First-principles data

| Compound | Space group | Case | Method | Strain energy per atom [meV atom⁻¹] | Average in-plane stress (σxx + σyy)/2 (tensile > 0) [GPa] |
|---|---|---|---|---|---|
| Ge2N8Si3Sn | Pm | biaxially strained by +2.4% in the (001) plane | DFT (PBEsol) | 12.36 | 6.879 |